{"formula": "β-Si3N4(0001) with 6.0 NH2 and 6.0 NH per nm²", "case": "N atom (in C8H20N3W; bonded to C and W; one of 2 alike) of the adsorbed product of the step N-W(NtBu)2(NMe2)* + NH3 → N-W(NtBu)2(NH2)* + HNMe2 (earlier: W(NtBu)2(NMe2)2 binds at N-H and loses NMe2 as HNMe2), coverage 0.67 per nm²", "xc": "r²SCAN+rVV10", "remark": "the product may have lower forms", "bonded N–C distance [Å]": 1.45, "bonded N–W distance [Å]": 1.78, "Δz above the uppermost heavy atom of the adsorbate-free surface [Å]": 2.4}